Calculated properties

According to DFT-r2SCAN, LaMg2N2 in P-3m1, No. 164 has a difference in %R between polarizations (λ = 633 nm) of 6 points, a mean interband contribution to Im ε between 800 and 2500 nm of 0.6, a spectrally averaged (700–1350 nm) volume-normalised absorption of a small nanosphere in water of 20.6 μm² per μm³ and a spectrally averaged (400–700 nm) volume-normalised absorption of a small nanosphere in water of 12.8 μm² per μm³.